r²SCAN+rVV10 gives the (20-1) facet of monoclinic LaTa2O6 (lanthanum tantalum oxide) (space group C2/m) an electron work function of 4.05 eV.
r2SCAN meta-GGA predicts that the (021) facet of orthorhombic intermetallic WNiPd (space group Pmmn) (spin polarization neglected) has an electron work function of 4.96 eV.
DFT (PBEsol) predicts that the (101) surface of HfGa (space group Cmcm) has an electron work function of 4.66 eV.
DFT (PBEsol) predicts that the (0001) surface of Au2Ti4N3 (space group P-3m1) has an electron work function of 4.48 eV.
DFT-LDA gives the (105) facet of tetragonal intermetallic V2Re (space group I4/mmm) an electron work function of 4.57 eV.
r2SCAN meta-GGA gives the (111) facet of cubic intermetallic LiFeIr2 (space group Fm-3m) an electron work function of 3.80 eV.
r2SCAN meta-GGA predicts that the (113) facet of orthorhombic intermetallic Ho3Ga5 (space group Cmcm) has an electron work function of 3.86 eV.
DFT (PBEsol) gives the (20-21) facet of hexagonal intermetallic VNi2Be (space group P63/mmc) (spin polarization neglected) an electron work function of 4.57 eV.
r2SCAN meta-GGA predicts that the (0001) facet of trigonal RbHf9N10 (rubidium hafnium nitride) (space group P-3m1) has an electron work function of 2.52 eV.
r2SCAN meta-GGA gives the (20-21) facet of hexagonal NbMnSi (niobium manganese silicide) (space group P-62m) an electron work function of 4.25 eV.
r2SCAN meta-GGA gives the (101) surface of NbPt2 (space group Immm) an electron work function of 4.86 eV.
r²SCAN+rVV10 predicts that the (001) facet of tetragonal CsIr4GaAl2Ge (space group P4/nmm) has an electron work function of 1.67 eV.
r2SCAN meta-GGA predicts that the (100) facet of FeSi-type rhodium silicide has an electron work function of 4.55 eV.
r2SCAN meta-GGA predicts that the (001) facet of orthorhombic intermetallic MnIr2 (space group Cmcm) has an electron work function of 5.08 eV.
r2SCAN meta-GGA predicts that the (010) facet of orthorhombic ZrFeGe2 (zirconium iron germanide) (space group Pbam) has an electron work function of 3.57 eV.
r2SCAN meta-GGA gives the (10-10) facet of hexagonal Ti2AlO (titanium aluminum oxide) (space group P63/mmc) an electron work function of 3.64 eV.
r2SCAN meta-GGA predicts that the (131) facet of orthorhombic TiAl2Ge (titanium aluminum germanide) (space group Cmcm) has an electron work function of 4.09 eV.
r2SCAN meta-GGA gives the (010) facet of orthorhombic CoNi2B3 (cobalt nickel boride) (space group Cmcm) an electron work function of 5.17 eV.
r2SCAN meta-GGA gives the (0001) facet of hexagonal Re2PtN (rhenium platinum nitride) (space group P-6m2) an electron work function of 5.83 eV.
r2SCAN meta-GGA predicts that the (10-1) facet of monoclinic Ti2TaN3 (titanium tantalum nitride) (space group C2/m) has an electron work function of 2.85 eV.
r2SCAN meta-GGA gives the (0001) facet of trigonal Ti2AgN (titanium silver nitride) (space group P-3m1) an electron work function of 3.92 eV.
r2SCAN meta-GGA gives the (110) facet of tetragonal intermetallic ZrAu4Al2 (space group I4/mmm) an electron work function of 4.47 eV.
r2SCAN meta-GGA predicts that the (001) facet of orthorhombic KIr3O6 (potassium iridium oxide) (space group Cmcm) has an electron work function of 2.50 eV.
r²SCAN+rVV10 gives the (10-17) facet of rhombohedral intermetallic BaSn2Bi (space group R-3m) an electron work function of 3.37 eV.